DFT results

1. Ta<sub>5</sub>WMn<sub>4</sub> (No. 123): HSE (remark: without LO-TO splitting) highest zone-center phonon 334 cm-1